Crystal	Symmetry	Functional	Volume [Å³ per atom]
monoclinic Sn2GeSi	No. 8	DFT (PBE)	28.7